DFT results

With PBEsol on HSE06 geometries, we obtain for Na on In's site in zinc-blende InP (space group F-43m) (charge -1, spin 1/2, about C3v symmetry) a N↑ − N↓ summed over all In atoms of 0.04 electrons, a N↑ − N↓ summed over all Na atoms of 0.04 electrons and a N↑ − N↓ summed over all P atoms of 0.92 electrons.